DFT results

An In atom (bonded to 6 O at 2.08 to 2.65 Å) in amorphous In-Ga-Zn-O (In:Ga:Zn = 3:2:1) (defect-free quenched configuration #6) was studied in r²SCAN with semicore states (remark: such values missed their lab check, which had only other elements; a learned potential made the glass; the sign means little, as η is near 1), where its C_Q(¹¹⁵In) equals 163 MHz.
Within r2SCAN meta-GGA, an In atom (bonded to 6 O; 3.69 Å from the defect) at an O vacancy holding one H (charge -1; as H on metal; the missing O was bonded to 2 In and 1 Ga; nearest metals Ga at 2.0 Å, In at 2.4 Å, In at 2.4 Å, Zn at 3.1 Å and Ga at 3.1 Å) in amorphous In-Ga-Zn-O (In:Ga:Zn = 2:1:3) (remark: such values missed their lab check, which had only other elements; a learned potential made the glass; it may ionize in a larger cell; metals trap two of the electrons, and in HSE06 such forms are almost never as stable as charge +1; includes a lasting rearrangement of the glass) is found to have a C_Q(¹¹⁵In) of 164 MHz and an asymmetry parameter of the nuclear quadrupole interaction of 0.60.
Within LAK on r²SCAN geometries, an In atom (bonded to 4 O; 3.86 Å from the defect) at an O vacancy holding two H (charge 0; as two H on metals; the missing O was bonded to 3 In and 1 Zn; nearest metals In at 2.0 Å, Zn at 2.1 Å, In at 2.2 Å, In at 2.3 Å and Zn at 3.6 Å) in amorphous In-Ga-Zn-O (In:Ga:Zn = 2:1:2) (remark: such values missed their lab check, which had only other elements; a learned potential made the glass) is found to have a C_Q(¹¹⁵In) of -220 MHz.
Within LAK on r²SCAN geometries, an In atom (bonded to 6 O; 3.49 Å from the defect) at an O vacancy holding one H (charge +1; as H on metal; the missing O was bonded to 1 In and 2 Ga; nearest metals Ga at 1.9 Å, Ga at 2.2 Å, In at 2.8 Å, In at 3.4 Å and In at 3.5 Å) in amorphous In-Ga-Zn-O (In:Ga:Zn = 3:1:1) (remark: such values missed their lab check, which had only other elements; a learned potential made the glass) is found to have a C_Q(¹¹⁵In) of 160 MHz.
Within LAK on r²SCAN geometries, an In atom (bonded to 5 O; to 6 O without the defect; 2.68 Å from the defect) at an O vacancy (charge +2; the missing O was bonded to 4 In; nearest metals In at 2.1 Å, In at 2.3 Å, In at 2.6 Å, In at 2.7 Å and In at 3.3 Å) in amorphous In2O3 (remark: such values missed their lab check, which had only other elements; a learned potential made the glass) is found to have a C_Q(¹¹⁵In) of 210 MHz.
Within HSE06 on r²SCAN geometries, an In atom (bonded to 6 O; 3.85 Å from the defect) at an O vacancy holding one H (charge -1; as H on metal; the missing O was bonded to 3 In and 1 Ga; nearest metals In at 1.9 Å, In at 2.0 Å, Ga at 2.1 Å, In at 2.7 Å and Ga at 3.7 Å) in amorphous In-Ga oxide (In:Ga = 3:1) (remark: such values missed their lab check, which had only other elements; a learned potential made the glass; it may ionize in a larger cell; metals trap two of the electrons, and in HSE06 such forms are almost never as stable as charge +1; the sign means little, as η is near 1) is found to have a C_Q(¹¹⁵In) of 119 MHz.
Within LAK on r²SCAN geometries, an In atom (bonded to 6 O; to 5 O without the defect; 2.70 Å from the defect) at interstitial H (charge -1; as a hydroxyl; nearest metals Ga at 2.6 Å, In at 2.7 Å, In at 2.7 Å, Zn at 2.8 Å and Zn at 2.8 Å) in amorphous In-Ga-Zn-O (In:Ga:Zn = 3:1:2) (remark: such values missed their lab check, which had only other elements; a learned potential made the glass; metals trap two of the electrons, and in HSE06 such forms are almost never as stable as charge +1; includes a lasting rearrangement of the glass) is found to have a C_Q(¹¹⁵In) of -157 MHz.
Within HSE06 on r²SCAN geometries, an In atom (bonded to 6 O; to 5 O without the defect; 2.98 Å from the defect) at an O vacancy (charge +2; the missing O was bonded to 2 In and 1 Ga; nearest metals In at 2.2 Å, Ga at 2.8 Å, In at 3.0 Å, Zn at 3.2 Å and Ga at 3.3 Å) in amorphous In-Ga-Zn-O (In:Ga:Zn = 1:3:2) (remark: such values missed their lab check, which had only other elements; a learned potential made the glass) is found to have a C_Q(¹¹⁵In) of 348 MHz.
Within LAK on r²SCAN geometries, an In atom (bonded to 6 O; 3.95 Å from the defect) at an O vacancy holding one H (charge +1; as H on metal; the missing O was bonded to 2 In and 2 Zn; nearest metals Zn at 1.8 Å, In at 2.2 Å, In at 2.2 Å, Zn at 2.9 Å and Zn at 3.5 Å) in amorphous In-Ga-Zn-O (In:Ga:Zn = 5:1:3) (remark: such values missed their lab check, which had only other elements; a learned potential made the glass) is found to have a C_Q(¹¹⁵In) of -136 MHz.
An In atom (bonded to 4 O; to 5 O without the defect; 2.23 Å from the defect) at an O vacancy with one H 4.3 Å away (charge -1; as H on metal; the missing O was bonded to 2 In and 1 Ga; the metals nearest to the vacant site are In at 1.8 Å, In at 2.0 Å, In at 2.2 Å, In at 2.3 Å and In at 3.8 Å) in amorphous In-Ga mixed oxide with a molar In-to-Ga ratio of 2:1 was studied in HSE06 on r²SCAN geometries (remark: such values missed their lab check, which had only other elements; a learned potential made the glass; it may ionize in a larger cell; metals trap two of the electrons, and in HSE06 such forms are almost never as stable as charge +1), where its C_Q(¹¹⁵In) equals 250 MHz.
Within HSE06 on r²SCAN geometries, an In atom (bonded to 4 O and 1 H; to 5 O without the defect; 2.20 Å from the defect) at an O vacancy holding one H (charge -1; as H on metal; the missing O was bonded to 3 In and 1 Ga; nearest metals Ga at 2.0 Å, In at 2.3 Å, In at 2.3 Å, In at 2.4 Å and Ga at 2.8 Å) in amorphous In-Ga-Zn-O (In:Ga:Zn = 2:3:1) (remark: such values missed their lab check, which had only other elements; a learned potential made the glass; it may ionize in a larger cell; metals trap two of the electrons, and in HSE06 such forms are almost never as stable as charge +1; includes a lasting rearrangement of the glass) is found to have a C_Q(¹¹⁵In) of -97 MHz.
An In atom (bonded to 5 O and 1 H; to 6 O without the defect; 2.04 Å from the defect) at an O vacancy holding one H (charge +1; as H on metal; the missing O was bonded to 3 In and 1 Zn; nearest metals In at 2.2 Å, In at 2.3 Å, Zn at 2.5 Å, In at 2.6 Å and Ga at 3.3 Å) in amorphous In-Ga-Zn-O (In:Ga:Zn = 4:1:1) was studied in HSE06 on r²SCAN geometries (remark: such values missed their lab check, which had only other elements; a learned potential made the glass), where its C_Q(¹¹⁵In) equals 125 MHz.
An In atom (bonded to 6 O; 3.65 Å from the defect) at an O vacancy with one H 2.1 Å away (charge -1; as H on metal; the missing O was bonded to 2 In and 1 Ga; the metals nearest to the vacant site are Ga at 1.6 Å, In at 2.0 Å, In at 2.2 Å, In at 3.7 Å and Ga at 3.7 Å) in amorphous In-Ga mixed oxide with a molar In-to-Ga ratio of 1:1 was studied in HSE06 on r²SCAN geometries (remark: such values missed their lab check, which had only other elements; a learned potential made the glass; it may ionize in a larger cell; metals trap two of the electrons, and in HSE06 such forms are almost never as stable as charge +1), where its C_Q(¹¹⁵In) equals 202 MHz.
An In atom (bonded to 5 O; 3.22 Å from the defect) at an O vacancy with one H 3.6 Å away (charge -1; as H on metal; the missing O was bonded to 2 In and 1 Ga; the metals nearest to the vacant site are Zn at 1.5 Å, In at 1.9 Å, Zn at 2.1 Å, Zn at 2.6 Å and Ga at 3.0 Å) in amorphous InGaZnO4 (cooled at 270 K/ps) was studied in HSE06 on r²SCAN geometries (remark: such values missed their lab check, which had only other elements; a learned potential made the glass; metals trap two of the electrons, and in HSE06 such forms are almost never as stable as charge +1; includes a lasting rearrangement of the glass), where its C_Q(¹¹⁵In) equals 183 MHz.
Within LAK on r²SCAN geometries, an In atom (bonded to 6 O at 2.15 to 2.39 Å) in amorphous In-Ga-Zn-O (In:Ga:Zn = 5:1:6) (defect-free quenched configuration #5) (remark: such values missed their lab check, which had only other elements; a learned potential made the glass) is found to have a C_Q(¹¹⁵In) of 226 MHz.
Within LAK on r²SCAN geometries, an In atom (bonded to 5 O; 2.86 Å from the defect) at interstitial H (charge -1; as H on metal; nearest metals In at 1.8 Å, Zn at 2.7 Å, In at 2.9 Å, In at 3.3 Å and Ga at 3.3 Å) in amorphous In-Ga-Zn-O (In:Ga:Zn = 10:1:1) (remark: such values missed their lab check, which had only other elements; a learned potential made the glass; the structure isn't a minimum in HSE06; usually not the lowest form at this charge) is found to have a C_Q(¹¹⁵In) of -186 MHz.